Calculated properties

Task: estimate the r2SCAN meta-GGA result for ZnScCrS4 (zinc scandium chromium sulfide) in Imma.
Answer: root mean square displacement (RMSD) of Zn along the crystallographic a axis at 298 K 0.100 Å, √⟨u_b²⟩ of Zn at 298 K 0.090 Å, 298 K rms displacement ⟨u_c²⟩^(1/2) of zinc atoms 0.094 Å, root mean square displacement (RMSD) of Sc along the crystallographic a axis at 298 K 0.084 Å, √⟨u_b²⟩ of Sc at 298 K 0.092 Å and 298 K rms displacement ⟨u_c²⟩^(1/2) of scandium atoms 0.093 Å

Q: What does r2SCAN meta-GGA give for NaMg(SO4)F·2H2O in P21/m?
A: The root mean square displacement (RMSD) of Na along the crystallographic a axis at 298 K is 0.120 Å, the √⟨u_b²⟩ of Na at 298 K is 0.167 Å, the 298 K rms displacement ⟨u_c²⟩^(1/2) of sodium atoms is 0.126 Å, the root mean square displacement (RMSD) of Mg along the crystallographic a axis at 298 K is 0.096 Å, the √⟨u_b²⟩ of Mg at 298 K is 0.081 Å and the 298 K rms displacement ⟨u_c²⟩^(1/2) of magnesium atoms is 0.096 Å.

Q: What does r2SCAN meta-GGA give for Mn3Pd5 intermetallic in Cmmm?
A: The root mean square displacement (RMSD) of Mn along the crystallographic a axis at 298 K is 0.078 Å, the √⟨u_b²⟩ of Mn at 298 K is 0.082 Å, the 298 K rms displacement ⟨u_c²⟩^(1/2) of manganese atoms is 0.079 Å, the root mean square displacement (RMSD) of Pd along the crystallographic a axis at 298 K is 0.078 Å, the √⟨u_b²⟩ of Pd at 298 K is 0.073 Å and the 298 K rms displacement ⟨u_c²⟩^(1/2) of palladium atoms is 0.074 Å.

Q: What does r2SCAN meta-GGA give for petedunnite (CaZnSi2O6)?
A: The root mean square displacement (RMSD) of Ca along the crystallographic a axis at 298 K is 0.104 Å, the √⟨u_b²⟩ of Ca at 298 K is 0.078 Å, the 298 K rms displacement ⟨u_c²⟩^(1/2) of calcium atoms is 0.086 Å, the root mean square displacement (RMSD) of Zn along the crystallographic a axis at 298 K is 0.081 Å, the √⟨u_b²⟩ of Zn at 298 K is 0.080 Å and the 298 K rms displacement ⟨u_c²⟩^(1/2) of zinc atoms is 0.072 Å.